Formula & Space group & System & Theory & Result \\
\hline
YBiCu2O4 & P-6m2 & 2 + 2 superlattice & DFT (r2SCAN) & threshold energy for strong absorption (10 per micrometer) 2.692 eV; reflectance at 589 nm 20.95 %; RI at 589 nm 2.687; optical extinction coefficient at a wavelength of 589 nm 0.045; RI at 193 nm 1.794; optical extinction coefficient at a wavelength of 193 nm 1.341 \\
CaZr2Ir2 & I4/mmm & under biaxial strain of -1.5% in the (001) plane & hybrid DFT (HSE06) & D(E) averaged from about 0.2 eV below to about 0.2 eV above EF 0.511 states/eV per atom; strain energy 5.232 meV/atom; half-trace of the in-plane stress tensor (compression negative) -2.719 GPa \\